{"compound": "InGaZnO4 in the amorphous state", "system": "Ga atom (bonded to 4 O; 2.38 Å from the defect) at interstitial H (charge -1; as a hydroxyl; nearest metals Zn at 2.2 Å, Ga at 2.4 Å, Ga at 2.6 Å, In at 2.7 Å and Ga at 3.1 Å)", "method": "r²SCAN", "remark": "not checked against measurements; a learned potential made the glass; the structure isn't a minimum in HSE06; metals trap two of the electrons, and in HSE06 such forms are almost never as stable as charge +1; includes a lasting rearrangement of the glass; without the cell's charged background, about 0.2 eV higher per unit of positive charge; with the core hole its sign may differ", "initial-state Ga 1s core-level binding energy shift relative to the Ga average in the defect-free film [eV]": -0.06, "change in the atom's initial-state Ga 1s binding energy on introducing the defect [eV]": 0.12}